crystal  symmetry  case  theory  quadrupole coupling constant CQ(²⁷Al) [MHz]  Voronoi spin population of the atom [electrons]
wurtzite AlN  P63mc  B on Al's site next to Si on Al's site, charge 0, spin 1/2, about C1 symmetry, nucleus: Al with 4 N at 1.88 to 1.94 Å and 1 B at 2.46 Å, 2.46 Å from the atom with the most spin  PBEsol on HSE06 geometries  -2.00  0.068
alpha-Al2O3  -  Ca_Al-N_O associate, charge -1, spin 1/2, about C1 symmetry, nucleus: Al with 5 O at 1.88 to 1.97 Å and 1 N at 1.96 Å, 1.96 Å from the atom with the most spin  r2SCAN on HSE06 geometries  -5.36  -0.004